When an isolated pair of neutral Kr and Sn atoms (lowest electronic state found, relative to the separate atoms) is calculated with scalar-relativistic Hartree-Fock (remark: not checked against measurements), the interatomic potential at 0.3 Å is 10677.7 eV, the interatomic potential at 0.35 Å is 7285.3 eV, the interatomic potential at 0.4 Å is 5130.4 eV, the interatomic potential at 0.45 Å is 3616.7 eV, the interatomic potential at 0.5 Å is 2632.7 eV and the interatomic potential at 0.6 Å is 1508.9 eV.
When an O vacancy near the interface of amorphous Al2O3 on amorphous InGaZn4O7 (2.2 Å into the amorphous InGaZn4O7 from interface 1, at a site bonded to 4 Zn, Fermi level at the VBM of amorphous InGaZn4O7, against O2 molecules) is calculated with HISS (remark: one site in one model; a lower structure may be missing; not checked against measurements), the defect formation energy in charge state +2 is -0.67 eV.
We ran harmonic transition-state theory on RPBE//rev-vdW-DF2 on the H-transfer step from adsorbed CH3CHC to the Ru(10-11) surface, CH3CHC* → CH2CHC* + H* and found that its log10 of the rate constant of the forward reaction in s⁻¹ at 200 °C is 9.3, its log10 of the rate constant of the forward reaction in s⁻¹ at 300 °C is 9.8, its log10 of the rate constant of the forward reaction in s⁻¹ at 400 °C is 10.2 and its log10 of the reverse rate constant in s⁻¹ at 300 °C, per site at unit coverages is 7.9.
When Cl substituting for Al at the coincidence interface of RuAl(110) with Ti-terminated TiN(111) (one solute atom per 1.64 nm², matched at 13:21 surface cells, rotated by 11.3°, TiN strained by 1.7% and -1.2%) is calculated with RPBE (remark: the same calculation in r2SCAN missed its lab check; an idealized interface, with no sites tried inside the TiN; a lower, rearranged form isn't counted; the conductor would break within itself first), the change in ideal work of separation per segregant atom, Rice-Wang thermodynamic model, segregant on the RuAl fracture surface (negative if embrittling) is -2.21 eV.
When AlCl3 adsorbed on GaN(0001), with OH on three in four of the top Ga atoms and H2O on the rest (coverage 0.95 per nm², intact) is calculated with r2SCAN+rVV10 (remark: not checked against measurements; the slab has an unscreened polarization field; the surface is metastable, as it has a lower form; a bond of the surface opens), the E_ad referenced to 0.5 Al2Cl6 is -2.23 eV.
When the gas-phase reaction BH2N(C(CH3)(NCH(CH3)2))(CH(CH3)2) → CH3CH(CH3)NC(CH3)NC(CH3)CH3 + BH3 is calculated with rev-vdW-DF2//PBE0-D3(BJ) (remark: not checked against measurements), the enthalpy of reaction at 298 K is 237.8 kJ/mol.
We ran RPBE-D3//r2SCAN+rVV10 on SiH2(NHtBu)2 adsorbed on bare rutile SnO2(110) (coverage 0.58 per nm², reacted: split into SiC8H21N2 (on O) and H (on O), 1 Si-H and 1 N-H bonds opened and 1 N-H bond formed) (remark: not checked against measurements; electrons probably enter the slab's conduction band, so it's sensitive to the cell and method; depends on the slab's thickness; other products may be lower) and found that its reaction energy for chemisorption from the gas, with reaction at the surface (negative = exothermic) is -4.26 eV.
When Al-terminated θ-CuAl2(001) with one Cu atom 1.0 Å below the surface replaced by Hf is calculated with BEEF-vdW on rescaled rev-vdW-DF2 geometries (remark: the same calculation in rev-vdW-DF2 missed its lab check on pure metals; a whole plane shifted sideways, so it may depend on the slab's size; reference state: a host atom moved far off its site; reference state: metastable, as a structure with a displaced host atom lies lower), the ΔE_seg (this site minus the equivalent site at 3.5 Å depth) is -0.72 eV.
When the unimolecular decomposition of ReO2Br(g) to ReOBr(g) and O(g) is calculated with ωB97M-V//ωB97X-D3(BJ) (remark: not checked against measurements), the bond strength (BDE, 0 K) is 6.61 eV.
We ran HSE06 on r2SCAN geometries on heavily germanium-doped 3C-SiC (F-43m, doping concentration 1.8×10²¹ cm⁻³, 3.7% Si-site substitution) (periodic dopants in the neutral charge state, lattice vectors of the r2SCAN-relaxed undoped host, spin-orbit effects omitted) (remark: this method missed its lab check) and found that its calculated bandgap shift upon doping, measured between the host-like band edges is 0.006 eV.
We ran CCSD(T)//ωB97X-D3(BJ) on the gas-phase dissociation ZrHCl3 → ZrCl3 + H (remark: not checked against measurements) and found that its bond strength (BDE, 0 K) is 2.93 eV.
We ran B2GP-PLYP-D3(BJ)//ωB97X-D3(BJ) on the gas-phase ion-pair formation e⁻ + B(CH2SiMe3)Cl2 → BCl2⁻ + CH2SiMe3⁺ (rearranged) + e⁻ (remark: not checked against measurements) and found that its 0 K thermochemical limit for the reaction is 9.83 eV.
When a Cl atom (bonded to Ta, and to Al of the surface; Cl-Ta 2.62 Å, Cl-surface Al 2.19 Å) of intact adsorbed TaCl5 on amorphous Al2O3 surface with F at an areal density of 7.2 atoms/nm² (θ = 0.90 nm⁻²) is calculated with PBEsol ΔSCF on r2SCAN+rVV10 geometries (remark: not checked against measurements; one small patch, and a learned potential made the glass; the surface is metastable, as it has a lower form; a bond of the surface opens), the Cl 2p3/2 CLS (ref. Cl bonded to Ta in TaCl5 gas, heavy-neighbour distance 2.27 Å) is -0.26 eV.
When gaseous TiCpF2 (name: (cyclopentadienyl)difluorotitanium) is calculated with binary-encounter-Bethe (BEB) theory on Hartree-Fock orbitals with an ωB97M-V threshold (remark: not checked against measurements; Hartree-Fock's electronic state may differ from DFT's), the peak electron-impact total ionization cross section (TICS) is 15.0 Å² and the electron energy at the peak of the ionisation cross section is 86 eV.
We ran DD-r2SCAN on Sn on In's site next to a vacancy of O in InGaZnO4 [P2/m] (with its cations ordered, on the In site with 6 O neighbours at a mean 2.19 Å and the O site with 3 In + 1 Zn neighbours at a mean 2.12 Å, net spin 1 μB at charge +2 and 0 μB at charge +1) (remark: one charge is never the lowest (negative U); the pair isn't bound at some charges) and found that its mass-weighted lattice relaxation ΔQ between the +2 and +1 charge states is 3.62 amu^½ Å and its maximum atomic displacement between charge states +2 and +1 is 0.23 angstrom.
When the gas-phase dissociative electron attachment e⁻ + Cu(acac)(PF3) → Cu(acac)⁻ + PF3 (acac: acetylacetonato) is calculated with PBE0-D3(BJ)//ωB97X-D3(BJ) (remark: not checked against measurements), the 0 K thermochemical limit for the reaction is 1.07 eV.